DFT results

Q: What does DFT-r2SCAN give for orthorhombic NbTaB₄ (Immm)?
A: The shear modulus is 213 GPa, the Young's modulus is 520 GPa, the Poisson ratio is 0.22, the density is 9.57 g/cm³, the hydrostatic bulk modulus is 306 GPa and the universal anisotropy index is 0.24.